Simulation summary

[LC-ωPBE-D3(BJ)/SMD//B3LYP-D4] OH⁻ attack, with N(CH3)4⁺, on the Si-Si bond of SiHF-Si in water, at an edge site of a ten-atom Si cluster capped with H that models a Si(100) surface, 3 additional explicit water molecules, 1 M preassociated etchant, associative pathway (remark: this method missed its lab check; rough, as its top isn't a saddle): Gibbs energy barrier at 25 °C (largest rise from the reactants or any minimum reached first) = 27.7 kJ/mol, log10 of the Eyring rate per bond in s⁻¹ (25 °C, 1 mol/L of preassociated etchant) = 7.9
[ωB97M-V/C-PCM//B3LYP-D4] Si-N bond breaking by H2O (aqueous, Si3N4 cluster model Si(NH2)2(OH)-NHSiH3), +4 explicit H2O, pure H2O, associative (remark: this method missed its lab check; ωB97M-V's Si-N barriers are far below those from measured etch rates): Gibbs energy barrier at 25 °C (largest rise from the reactants or any minimum reached first) = 71.6 kJ/mol, log10 of the Eyring rate per bond in s⁻¹ (25 °C, in pure water) = 0.3
[LC-ωPBE-D3(BJ)/SMD//B3LYP-D4] Si–N bond cleavage by F⁻ in the silicon nitride cluster model SiF3-NHSi(NH2)3 in aqueous solution, 3 extra explicit H2O, [etchant] = 1 M, associative pathway (remark: this method missed its lab check; ωB97M-V's Si-N barriers are far below those from measured etch rates): Gibbs energy barrier at 25 °C (largest rise from the reactants or any minimum reached first) = 46.6 kJ/mol, log10 of the Eyring rate per bond in s⁻¹ (25 °C, 1 mol/L of etchant) = 4.6
[DLPNO-CCSD(T)/CBS//B3LYP-D4 plus ωB97M-V/SMD solvation] the aqueous cleavage of the Si-O bond of Si(OSiH3)F2-OSiH3 (a cluster model of SiO2) by water, 1 further explicit water, in pure water, an alternative to the lowest path found, associative path (remark: this method missed its lab check): Gibbs energy barrier at 25 °C (largest rise from the reactants or any minimum reached first) = 89.1 kJ/mol
[ωB97M-V/SMD//B3LYP-D4] GeH3-H with its Ge-H bond oxidized by H2O2 and F⁻ in aqueous solution, 3 additional explicit water molecules, 1 M preassociated etchant, single-step oxidation (remark: this method missed its lab check; probably too high, as this functional overestimates saddles with a long O-O bond; ωB97M-V's barriers for Ge and SiGe are far above those from measured etch rates): Gibbs energy barrier at 25 °C (largest rise from the reactants or any minimum reached first) = 165.3 kJ/mol, log10 of the Eyring rate per bond in s⁻¹ (25 °C, 1 mol/L of preassociated etchant) = -16.2
[r2SCAN-D4/SMD//B3LYP-D4] Si–C bond breaking by HF molecules in aqueous solution for SiF3–CH2NH2, a cluster model of an unexposed or plasma-treated low-k dielectric film, 3 extra explicit H2O, [etchant] = 1 M, associative pathway (remark: this method missed its lab check): Gibbs energy barrier at 25 °C (largest rise from the reactants or any minimum reached first, even off the path) = 106.6 kJ/mol, log10 of the Eyring rate per bond in s⁻¹ (25 °C, 1 mol/L of etchant) = -5.9
[PBE0-D3(BJ)/SMD//B3LYP-D4] the aqueous cleavage of the Ge-Si bond of Ge(SiH3)(OH)2-SiH3 (a cluster model of SiGe) by HF, 4 further explicit waters, etchant at 1 mol/L, direct path with no adduct (remark: this method missed its lab check; ωB97M-V's barriers for Ge and SiGe are far above those from measured etch rates): Gibbs energy barrier at 25 °C (largest rise from the reactants or any minimum reached first) = 144.9 kJ/mol, log10 of the Eyring rate per bond in s⁻¹ (25 °C, 1 mol/L of etchant) = -12.6
[ωB97M-V/C-PCM//B3LYP-D4] aqueous cleavage of the Si-O bond of SiH(SiH3)2-OH (a cluster model of silicon) by water (helped by H3PO4), 3 extra explicit H2O, [etchant] = 1 M, associative pathway (remark: this method missed its lab check): Gibbs energy barrier at 25 °C (largest rise from the reactants or any minimum reached first) = 67.0 kJ/mol, log10 of the Eyring rate per bond in s⁻¹ (25 °C, 1 mol/L of etchant) = 1.0
[ωB97M-V/SMD//B3LYP-D4] aqueous reaction Si(OH)3-NH2 + HF2⁻ (Si–N scission, SiN_x cluster model), 4 extra explicit H2O, [etchant] = 1 M, associative pathway (remark: this method missed its lab check; ωB97M-V's Si-N barriers are far below those from measured etch rates): Gibbs energy barrier at 25 °C (largest rise from the reactants or any minimum reached first) = 23.8 kJ/mol, log10 of the Eyring rate per bond in s⁻¹ (25 °C, 1 mol/L of etchant) = 8.6, log10 of the second-order Eyring rate constant per bond in L mol⁻¹ s⁻¹ (25 °C, dilute limit) = 8.6
[ωB97M-V/SMD//B3LYP-D4] aqueous Ge–N bond cleavage by HF and H3O⁺ in the GeF3-NH2 cluster model of an oxidized germanium nitride surface, 3 additional explicit water molecules, 1 M preassociated etchant, associative pathway (remark: this method missed its lab check): Gibbs energy barrier at 25 °C (largest rise from the reactants or any minimum reached first) = 97.2 kJ/mol, log10 of the Eyring rate per bond in s⁻¹ (25 °C, 1 mol/L of preassociated etchant) = -4.2
[ωB97M-V/SMD//B3LYP-D4] Si-O hydrolysis step in acidic wet etching of SiO2 (modeled by the Si(OSiH3)2(OH)-OH cluster) with aqueous H3O⁺, 3 extra explicit H2O, [etchant] = 1 M, associative pathway (remark: this method missed its lab check; probably too high, as the hydronium must stay beside the bond): Gibbs energy barrier at 25 °C (largest rise from the reactants or any minimum reached first) = 71.9 kJ/mol, log10 of the Eyring rate per bond in s⁻¹ (25 °C, 1 mol/L of etchant) = 0.2, log10 of the second-order Eyring rate constant per bond in L mol⁻¹ s⁻¹ (25 °C, dilute limit) = 0.2
[LC-ωPBE-D3(BJ)/SMD//B3LYP-D4] the aqueous cleavage of the Si-O bond of Si(OSiH3)3-OH (a cluster model of SiO2) by NH3, 3 further explicit waters, etchant at 1 mol/L, associative path (remark: this method missed its lab check): Gibbs energy barrier at 25 °C (largest rise from the reactants or any minimum reached first) = 132.4 kJ/mol, log10 of the Eyring rate per bond in s⁻¹ (25 °C, 1 mol/L of etchant) = -10.4
[r2SCAN-D4/SMD//B3LYP-D4] In(OH)2(H2O)–PH2 + H2O (aqueous In–P cleavage, InP cluster model), etchant at 1 mol/L, no additional explicit waters, hydrolysis path (remark: this method missed its lab check; the metal has fewer neighbors than in many solids, so may react far more easily than its film; the metal may hold too few waters; ωB97M-V's barriers on metals are below measured ones): Gibbs energy barrier at 25 °C (largest rise from the reactants or any minimum reached first) = 87.0 kJ/mol, log10 of the Eyring rate per bond in s⁻¹ (25 °C, in pure water) = -2.4
[LC-ωPBE-D3(BJ)/SMD//B3LYP-D4] breaking of the Si-O bond in a cluster model of SiO2, Si(OSiH3)3-OSiH3, by H3PO4 with H3O⁺ participation in the aqueous phase, 3 additional explicit water molecules, 1 M preassociated etchant, associative pathway (remark: this method missed its lab check): Gibbs energy barrier at 25 °C (largest rise from the reactants or any minimum reached first) = 75.9 kJ/mol, log10 of the Eyring rate per bond in s⁻¹ (25 °C, 1 mol/L of preassociated etchant) = -0.5
[r2SCAN-D4/SMD//B3LYP-D4] reaction in water in which H2SO5 oxidizes the Si–C bond of Si(OH)2F-CH3 (a molecular model of an organosilicate low-k material), 3 more explicit waters, c(etchant) = 1 mol/L, etchant preassembled, oxidation in multiple steps (remark: this method missed its lab check): Gibbs energy barrier at 25 °C (largest rise from the reactants or any minimum reached first) = 87.6 kJ/mol, log10 of the Eyring rate per bond in s⁻¹ (25 °C, 1 mol/L of preassociated etchant) = -2.6
[ωB97M-V/SMD//B3LYP-D4] Sc–N bond cleavage in ScF2(H2O)-NHSc(OH)2(H2O) (a cluster model of ScN) by OH⁻ in aqueous solution, 3 extra explicit H2O, [etchant] = 1 M, hydrolysis pathway (remark: this method missed its lab check; the metal has fewer neighbors than in many solids, so may react far more easily than its film; the metal may hold too few waters; ωB97M-V's barriers on metals are below measured ones; forms with a further bridge, which can be much lower, were left out): Gibbs energy barrier at 25 °C (largest rise from the reactants or any minimum reached first) = 45.1 kJ/mol, log10 of the Eyring rate per bond in s⁻¹ (25 °C, 1 mol/L of etchant) = 4.9